Task: estimate the PBEsol (partly with r2SCAN force constants) + T-matrix and Boltzmann transport result for Sn on Ga's site in alpha-Ga2O3 (R-3c) (charge +1, no free-carrier scattering, averaged over directions) (remark: the same calculation in r2SCAN missed its lab check on dopants that give free carriers; the defect's scattering is probably a little low).
Answer: lattice thermal conductivity at 300 K (1e17 defects/cm³) 15.3 W/(m K), lattice thermal conductivity at 300 K (1e18 defects/cm³) 15.2 W/(m K), lattice thermal conductivity at 300 K (1e19 defects/cm³) 15.2 W/(m K), lattice thermal conductivity at 300 K (1e20 defects/cm³) 14.7 W/(m K) and lattice thermal conductivity at 300 K (1e21 defects/cm³) 11.7 W/(m K)

Q: What does r2SCAN + T-matrix and Boltzmann transport give for Fe at the B position in c-boron nitride (+1 charge state, 1 × 10²⁰ defects per cm³, excluding phonon scattering by free carriers) (remark: this method missed its lab check on dopants that give free carriers)?
A: The lattice thermal conductivity at 300 K (with only the defect's mass change) is 379 W/(m K).